clean Rh(111), surface Rh atom (bonded to 9 Rh, and to S of the adsorbate; 0.1 Å above the adsorbate-free surface's top heavy atom; one of 2 alike) beside reacted BuSH (split into C4H9S (on Rh) and H (on Rh)), coverage 1.01 per nm² by PBEsol ΔSCF on r2SCAN+rVV10 geometries (remark: its lab check passed, but had no case like this; other products may be lower) -> BE(Rh 3d5/2) relative to the Fermi edge with single-line experimental calibration 307.01 eV, Rh 3d5/2 binding energy shift relative to the substrate peak -0.21 eV